Calculated properties

Calculations on the removal of one surface atom as WO2Cl2(g) on half-monolayer (2×1)-O structure on W(110), with O in threefold-coordinated hollows, after adsorbing Cl at an areal density of 10.6 × 10¹⁴ cm⁻² (in-plane supercell area: 1.13 nm2) with rev-vdW-DF2//r2SCAN+rVV10 (remark: not checked against measurements; a rebuilt layer, which a real surface needn't reach; an upper bound) yield a removal energy (at the easiest site found, with any ligands taken from the surface) of 1.85 eV.

With rev-vdW-DF2, we obtain for the band of the antisymmetric N-C stretch of CH3 bonded to N (the highest in wavenumber of 3 such; one mode per cell) at the reacting site after the step Hf-O-H* + SiH(NMe2)3 → Hf-O-SiH(NMe2)2* + HNMe2 (earlier: HfCl4 binds at O-H and loses Cl as HCl, then H2O replaces the grafted group's Cl with OH, releasing HCl (three times)) on α-cristobalite SiO2(101) with 4.9 single silanols per nm² (1.6 nm² cell) (remark: the product may have lower forms) a mean length of the stretching bonds of 1.455 Å.

With HSE06, we obtain for a Ge atom (bonded to 2 Si at 2.42 Å and 1 Ge at 2.52 Å; 2.1 Å from the defect's centre; 0.8 Å into the Si0.5Ge0.5 from the interface) at a Ge vacancy (charge -1; spin moment 1 μB; 2.1 Å into the Si0.5Ge0.5 from the interface) in a stack of coherent epitaxial Si0.5Ge0.5 film on Si(001) (remark: one small model of the interface) an intrinsic-atomic-orbital (IAO) charge of Ge (ground state) of -0.18 e.

With r2SCAN, we obtain for SnO2 (space group P42/mnm) with 2.08% of the Sn atoms replaced by P (5.7×10²⁰ cm⁻³) (periodic neutral impurities, r2SCAN lattice of the undoped host) (remark: not checked against measurements) a change from spin-orbit coupling in the Fermi level's depth in the band (undoped host with as many electrons in rigid bands) of -0.001 eV.

Calculations on a surface O atom (bonded to 2 Zn, and to Hf of the adsorbate; accepting an H bond from O; 1.7 Å below the adsorbate-free surface's top heavy atom) beside the adsorbed product of the step O-H* + O-Hf(NMe2)3* → (O)2Hf(NMe2)2* + HNMe2 (earlier: Hf(NMe2)4 binds at O-H and loses NMe2 as HNMe2) on amorphous InGaZnO4 with 6.9 OH per nm² (coverage 0.86 per nm²) with r2SCAN on r2SCAN+rVV10 geometries (remark: one small patch, and a learned potential made the glass; the surface is metastable, as it has a lower form; the product may have lower forms) yield a Bader charge of O (ground state) of -1.28 e and a Bader charge of O (with the core hole, counting its charge) of -0.79 e.

Calculations on the band of the Si-O stretch of OH bonded to Si (mixed with the bend of OH bonded to Si; motion of the slab's own bonds; the higher in wavenumber of 2 such; one mode per cell) at the reacting site after the step H2O(g) → OH* + H* (at the two atoms of one dimer (bare Si and bare Ge)) on Si(001)-(2×1) slab with the remaining surface sites passivated by hydrogen (slab model with a cell area of 2.4 nm²) with rev-vdW-DF2 (remark: the product may have lower forms) yield a harmonic wavenumber of 851 cm-1.

With DLPNO-CCSD(T)/CBS//B3LYP-D4 plus ωB97M-V/SMD solvation, we obtain for solution-phase oxidation of the Si-Si linkage of SiH3-SiH3 (a molecular cluster representing silicon) by H2O2 in water (one-step oxidation at an etchant concentration of 1 mol/L, without further explicit waters) (remark: this method missed its lab check; the change with temperature is unreliable; another saddle is lower in this method) a log10 of the Eyring rate per bond in s⁻¹ (80 °C, 1 mol/L of etchant) of -13.4.

With HSE06 on r2SCAN geometries, we obtain for an In atom (bonded to 5 O; to 6 O without the defect; 2.53 Å from the defect) at an O vacancy with two H 2.1 and 4.1 Å away (charge +2; as one H on metal and a hydroxyl; the missing O was bonded to 1 In and 2 Ga; the metals nearest to the vacant site are Ga at 2.4 Å, In at 2.5 Å, Ga at 2.6 Å, In at 3.2 Å and In at 3.3 Å) in amorphous oxide with a metal composition of In:Ga:Zn = 3:2:1 (remark: such values missed their lab check, which had only other elements; a learned potential made the glass; the sign means little, as η is near 1) a quadrupole coupling C_Q of ¹¹⁵In of 160 MHz.

With r2SCAN+rVV10, we obtain for a GaSe-type Ga2SeTe homobilayer with Te-terminated inner faces, Se-terminated outer faces and Ga pairs mid-layer, sliding from the AbbA BccB to the AbbA CaaC stacking (atomic planes listed from the bottom, A/B/C for anions and a/b/c for cations) (remark: not checked against measurements; the shear stress is rough) a peak interlayer shear stress of 254 MPa.

With HSE06, we obtain for a fluorine–indium defect pair (F_O–In_Hf) in monoclinic hafnia in P21/c, monoclinic (charge +1, spin 1/2, on the O site with 3 Hf at a mean 2.08 Å, about C1 symmetry, nucleus: In with 6 O at 2.09 to 2.31 Å and 1 F at 2.38 Å, part of the defect, 2.2 Å from the atom with the most spin) (remark: the isotropic part lacks core polarization) an isotropic ¹¹⁵In hyperfine coupling a of -82.3 MHz and an axial ¹¹⁵In hyperfine coupling b (A∥ = a + 2b) of -1.58 MHz.

Calculations on a silver-for-hafnium substitution (Ag_Hf) in HfZrO4 (HZO) in Pc, monoclinic (total spin moment of 0 μB in the -1 charge state and 1 μB in the -2 charge state) with HISS (remark: the host also self-traps holes; such values missed their lab check) yield a vertical emission energy if radiative (hole capture at charge -2) of 0.94 eV and a vertical photoionization energy (hole release from charge -1) of 3.42 eV.

With PBEsol on HSE06 geometries, we obtain for a phosphorus–hydrogen defect pair (P_Si–H_i) in zircon (ZrSiO4) (charge -1, spin 1/2, about C1 symmetry, nucleus: Si with 4 O at 1.62 to 1.63 Å, 3.01 Å from the atom with the most spin) (remark: this charge is never the stable one) a net spin on the atom (in its Voronoi cell) of 0.001 electrons.

With RPBE//rev-vdW-DF2, we obtain for the reaction Ru(cymene)(chd)* → Ru(cyclo[C(C(CH3)2)CHCHC(CH3)CHCH])(chd)* + H* on Ru(10-11) (chd: 1,3-cyclohexadiene, cymene: p-cymene) (remark: this method puts whole depositions too far uphill; an adsorbate's ring lies on the surface, and has nearly left its metal) a reaction energy (each species adsorbed separately) of -2.31 eV.

Calculations on a Ga atom (bonded to 4 O and 1 H; to 4 O without the defect; 1.75 Å from the defect) at an O vacancy holding one H (charge +1; as H on metal; the missing O was bonded to 2 Ga and 1 Zn; nearest metals Ga at 1.7 Å, Zn at 2.2 Å, Ga at 2.2 Å, Zn at 2.8 Å and Ga at 3.2 Å) in amorphous oxide with a metal composition of In:Ga:Zn = 2:3:1 with r2SCAN (remark: not checked against measurements; a learned potential made the glass; includes a lasting rearrangement of the glass; without the cell's charged background, about 0.2 eV higher per unit of positive charge; with the core hole its sign may differ) yield an initial-state Ga 1s binding-energy shift (relative to its element's mean in the defect-free film) of 0.62 eV and an initial-state Ga 1s binding-energy shift (relative to the same atom without the defect) of 0.58 eV.

Calculations on the aqueous cleavage of the Si-O bond of SiF-O at a corner of the prism Si6O9, on the edge between its two triangles, whose other corners bear H (a cluster model of SiO2) by acid hydrolysis with H3O⁺ (3 additional explicit water molecules, 1 M etchant, associative mechanism) with r2SCAN-D4/SMD//B3LYP-D4 (remark: this method missed its lab check; the change with temperature is unreliable; a structure keeps a stray imaginary mode; probably too high, as the hydronium must stay beside the bond) yield a log10 of the Eyring rate per bond in s⁻¹ (80 °C, 1 mol/L of etchant) of -3.9 and a log10 of the Eyring rate per bond in s⁻¹ (160 °C, 1 mol/L of etchant) of -2.7.

With r2SCAN+rVV10, we obtain for the band of the C-C stretch of CH bonded to two C and Ru (mixed with the bend of CH bonded to two C and Ru; C-C stretch of CH2 bonded to two C; the highest in wavenumber of 4 such; one mode per cell) at the reacting site after the step Ru(EtCp)2 → C14H17Ru* + H* (Ru(EtCp)2 dissociates at a C-H bond of an ethyl's CH3) on Ir(111), with a quarter layer of O in fcc hollows (2×2) (1.0 nm² cell) (remark: such values missed their lab check in r2SCAN+rVV10; the product may have lower forms) a harmonic wavenumber of 1491 cm-1 and a harmonic wavenumber with D in place of H of 1448 cm-1.